A surface Cu atom (bonded to 9 Cu, and to C and Co of the adsorbate; 0.1 Å above the adsorbate-free surface's top heavy atom; one of 2 alike) beside the adsorbed product of the step CCTBA → CO* + C11H10Co2O5* (CCTBA dissociates at its Co-C bond) on clean Cu(111) (coverage 1.14 per nm²) was studied in r2SCAN on r2SCAN+rVV10 geometries (remark: the product may have lower forms), where its ground-state QTAIM charge of Cu equals 0.07 e, its Bader charge on Cu in the core-hole state, including the charge of the hole equals 0.57 e and its initial-state ΔBE(Cu 2p3/2) range across like atoms (max − min) equals 0.07 eV.